optB88-vdW gives a (100) thin film of Sc₄Ga₂O (~8 Å thick, indexed on the ordered crystal's axes, outermost Sc replaced by Y) a work function of 2.59 eV.
GGA-PBEsol gives the (010) surface of PtPd5 [C2/m] (8.2 Å film) a work function of 4.99 eV.